Calculated properties

Within M06-SX, a Sn dopant on an Al site in Al2Se4Sr (space group #66) (1 in 16) is found to have a theoretical max. energy gap near EF of 1.832 eV, a theoretical electronic gap between occupied and empty levels of 0.986 eV, a total magnetic moment per cell of 1 Bohr magnetons and a maximum local spin moment of 0.197 Bohr magnetons. BeTe (space group F-43m) was studied in r2SCAN0, where its theoretical max. energy gap near EF equals 3.701 eV and its theoretical electronic gap between occupied and empty levels equals 3.701 eV. In experiments on it, the band gap is 2.8 eV (indirect).